Computed values

Within DFT-r2SCAN, Li on a lattice site in cubic Au (gold) (space group Fm-3m, No. 225) is found to have a Bader charge of Li of 0.88 e, a magnetic moment of Li of 0 μB and a shortest Li-Au distance of 2.87 Å.
Brittle cleavage along a (111) sheet of Li solutes occupying Ir lattice sites in cubic Ir (iridium) (space group Fm-3m, No. 225) (1 Li per 4 primitive in-plane unit cells (planar density 3.91 × 10¹⁴ cm⁻²), electrically neutral cell, fracture plane between layers 2.22 Å apart, Li inside the crystal before fracture) was studied in DFT-r2SCAN, where its Bader charge of Li equals 0.86 e, its shortest Li-Ir distance equals 2.705 Å and its expansion normal to the sheet equals -0.02 Å.